Simulation summary

* ordered Al0.5In0.25Ga0.25 (P4/mmm): LDA formation enthalpy 0.11 eV atom⁻¹
* BaRh2Sn (R-3m): HSE06 formation enthalpy -0.60 eV atom⁻¹
* BeCdS4Zn2 (P-42m): r2SCAN formation enthalpy -0.97 eV atom⁻¹
* BaIn2 (Fd-3m): PBEsol+D3(BJ) formation enthalpy -0.55 eV atom⁻¹
* CsAgAsCl6 (C2): r2SCAN formation enthalpy -1.02 eV atom⁻¹
* Na3Ba3P2Sb (P-62m): r²SCAN+D3(BJ) formation enthalpy -1.01 eV atom⁻¹
* Sc2SeS (R-3m): PBEsol formation enthalpy -1.87 eV atom⁻¹
* Al6CuIrTi (P4mm): SCAN (remark: doubtful: it includes the strain energy of another functional's geometry) formation enthalpy -0.33 eV atom⁻¹
* Br4CsKPd (I-4m2): MACE-MPA-0 (machine-learned potential) formation enthalpy -1.34 eV atom⁻¹
* BaPdP (P-6m2): HSE06 formation enthalpy -1.09 eV atom⁻¹
* Al2As2In2PSb (Pm): PBEsol formation enthalpy -0.24 eV atom⁻¹
* CaMgPd6 (P4/mmm): LDA formation enthalpy -0.49 eV atom⁻¹
* Co2PdPtSi2 (P4mm): HSE06 formation enthalpy -0.44 eV atom⁻¹
* AgAu2Mg2Sc2Zn (P-4m2): r²SCAN+SOC formation enthalpy -0.58 eV atom⁻¹
* BaLaMg4 (F-43m): BEEF-vdW formation enthalpy -0.08 eV atom⁻¹
* LiPSn (R-3m): mBEEF formation enthalpy -0.39 eV atom⁻¹